[CHGNet 0.3.0 (machine-learned potential)] Mg1 O3 V1 (#221): bulk modulus = 183 GPa
[r²SCAN] rutile niobium(IV) oxide (#136): bulk modulus = 258 GPa; vs measured: NbO2 (phase not stated): bulk modulus = 236 GPa (298 K, adiabatic)
[PET-OMAD-S (machine-learned potential)] In2Ga3Al3N8 (Pm): bulk modulus = 171 GPa
[GGA-PBEsol] hexagonal gallium mononitride: bulk modulus = 188 GPa; vs measured: bulk modulus = 210 GPa (hexagonal, Voigt average of measured single-crystal stiffnesses)
[GGA-PBEsol] ordered Sn0.25Ge0.5Si0.25O2 (#71): bulk modulus = 231 GPa
[DFT-LDA] Al1 Ga1 Se4 Zn1 (#82): bulk modulus = 48 GPa
[GGA-PBEsol] Cu2InAlO4 (C2/m): bulk modulus = 154 GPa
[r²SCAN] Ag (Fm-3m): bulk modulus = 105 GPa; vs measured: bulk modulus = 101 GPa (fcc, 298 K)
[GGA-PBE] Ga2InN3 (Immm), on the lattice of Sc2InN3: bulk modulus = 106 GPa
[MACE-MPA-0 (machine-learned potential)] aluminium nitride (#194), starting prototype: NiAs: bulk modulus = 274 GPa; vs measured: AlN (wurtzite, P63mc): bulk modulus = 211 GPa
[PET-MAD-S 1.6 (machine-learned potential)] Ti3MoSi3Ge (Pm): bulk modulus = 130 GPa
[GGA-PBEsol] Al2PBi (R3m): bulk modulus = 58 GPa